| Compound | Symmetry | System | Method | Remark | Surface energy [J/m2] |
|---|---|---|---|---|---|
| orthorhombic Ca<sub>3</sub>CrN<sub>3</sub> (0 1 0) | Cmcm | - | r²SCAN | - | 0.8 |
| Co3Si7 | Im-3m | (411) surface, no spin | r²SCAN | - | 1.6 |
| LiSrCuGeSe4 | I-4 | (101) surface | r²SCAN | - | 0.5 |
| Hf11N15 | C2/m | (001) surface | r²SCAN | - | 1.2 |
| orthorhombic As<sub>4</sub>In<sub>4</sub>Te<sub>5</sub>Zn<sub>5</sub> (0 1 0) | Cmc2<sub>1</sub> | - | r²SCAN+rVV10 | - | 0.4 |
| Ba2Pd3PtTl2In2 | P-4m2 | (201) surface | r²SCAN | - | 0.7 |
| AgAlCl4 | Cmmm | (021) surface | r²SCAN | - | 0.1 |
| tetragonal ordered TiOs<sub>2</sub>Sn<sub>0.5</sub>Si<sub>0.5</sub> (1 1 2) | P4/mmm | - | r²SCAN | - | 2.4 |
| tetragonal Al<sub>2</sub>GeMgSb<sub>4</sub> (1 0 2) | I-42m | - | r²SCAN+rVV10 | - | 0.7 |
| trigonal In<sub>3</sub>Pt<sub>2</sub> (01-12) | P-3m1 | - | r²SCAN | - | 0.9 |
| Bi2Ti2O7 | Ima2 | (001) surface | r²SCAN | - | 0.8 |
| tetragonal LaO<sub>4</sub>Pa (1 1 1) | I4<sub>1</sub>/amd | - | r²SCAN | - | 0.9 |
| tetragonal C<sub>2</sub>KO<sub>6</sub>Sc (1 0 0) | I-42d | - | r²SCAN | perhaps lowered by a distortion | 0.6 |
| tetragonal Pd<sub>9</sub>Sc<sub>5</sub>Sn<sub>4</sub>Zn (1 3 0) | I-4 | - | r²SCAN | - | 1.4 |
| monoclinic Cu<sub>2</sub>Se<sub>2</sub>SiTe<sub>2</sub>Zn (1 0 1) | C2 | - | r²SCAN | - | 0.4 |
| orthorhombic GeO<sub>4</sub>Ru (3 1 0) | Cmmm | - | r²SCAN | may be polar | 1.5 |
| SrGa4 | I4/mmm | (001) surface | r²SCAN | - | 1.0 |
| orthorhombic Al<sub>4</sub>PtRu<sub>3</sub> (0 1 1) | Pmmm | - | r²SCAN | - | 2.7 |
| spinel Al<sub>2</sub>CdO<sub>4</sub> (3 1 1) | - | - | r²SCAN | may be polar | 1.5 |
| trigonal FePd<sub>2</sub> (0001) | P-3m1 | - | r²SCAN | - | 1.2 |
| orthorhombic BeMo<sub>2</sub>O<sub>4</sub> (2 1 0) | Pnma | - | r²SCAN+U | - | 2.0 |
| Al6Ge5 | R-3c | (0001) surface | r²SCAN | - | 0.8 |
| triclinic Al<sub>7</sub>Li<sub>3</sub>MgSb<sub>4</sub>Te<sub>8</sub>Zn (0 1 0) | P1 | - | r²SCAN+rVV10 | - | 0.3 |
| triclinic Br<sub>3</sub>Nb<sub>2</sub>Te (0 1 0) | P-1 | - | r²SCAN+D4 | - | 0.3 |
| trigonal InMnO<sub>7</sub>Re (0001) | P-3 | - | r²SCAN+U+rVV10 | - | 0.2 |
| tetragonal Nb<sub>5</sub>S<sub>4</sub> (3 1 0) | I4/m | - | r²SCAN | - | 1.1 |
| rhombohedral CaMg<sub>4</sub>Te<sub>5</sub> (10-14) | R-3m | - | r²SCAN+rVV10 | - | 0.6 |
| orthorhombic Ca<sub>7</sub>Cu<sub>8</sub>NiO<sub>16</sub> (0 1 1) | Amm2 | - | r²SCAN | may be polar | 1.2 |
| tetragonal Ca<sub>3</sub>Pt<sub>2</sub> (3 1 0) | P4/mbm | - | r²SCAN | - | 0.9 |
| tetragonal ordered RbKHg<sub>0.75</sub>Cd<sub>0.25</sub>Te (1 0 1) | P4mm | - | r²SCAN+rVV10 | - | 0.3 |
| orthorhombic GeIrMgRh<sub>2</sub>Sn (1 1 1) | Pnma | - | r²SCAN | - | 1.4 |
| Tl3AsSe3 | R3m | (01-12) surface | r²SCAN+rVV10 | - | 0.2 |